DFT results

1. Zr₄TiSn₃O₁₆ (Pmm2): rigid-ion Morse (force field) (remark: doubtful: the cell and its end members may not have kept one structure) energy of mixing ΔE_mix (reference states: ZrTiO₄ and ZrSnO₄, both in space group Pmma) -1.360 meV atom⁻¹